Task: estimate the DFT-HSE06 result for monoclinic In2AlPTe3 [Cm].
Answer: formation energy -0.44 eV per atom